Simulation summary

- monoclinic GeSiN2O [Cm, #8], (010) surface, 9.0 Å thick: RPBE (remark: doubtful: it includes the strain energy of another functional's geometry) surface energy 1.66 J/m²
- orthorhombic Hf3Co2Si3 [Cmcm, #63]: r²SCAN volume 14.9 Å³ per atom
- HfO2, (010) film, about 8 Å thick, with Zr for the outermost Hf: PBEsol mean distance to the nearest neighbour 2.011 Å, height between the outermost atoms 6.780 Å, distance from a replaced site to the nearest atom of the rest of the film 1.925 Å
- rhombohedral Ni4AuCuSn2 [R-3m, #166], neutral Ni-on-Sn antisite (Ni(Sn)), periodic cell with 32 atoms: LDA density of states within about 0.4 eV of the Fermi level 0.685 states/eV per atom